{"formula": "Si0.5Ge0.5(001) 2×1 surface with spectator H adatoms away from the reaction site, its in-plane lattice fixed to that of Si (−2.0% strain)", "case": "reaction SiHCl3(g) → SiHCl2* + Cl* (dissociative adsorption; SiHCl2 goes to the Ge atom and Cl to the Si atom) at the two atoms of one dimer (bare Si and bare Ge), A = 2.36 nm² per surface cell", "xc": "r2SCAN+rVV10", "remark": "one random arrangement of the alloy", "length of the newly formed Si-Ge bond in the product [angstrom]": 2.37, "length of the newly formed Cl-Si bond in the product [angstrom]": 2.08}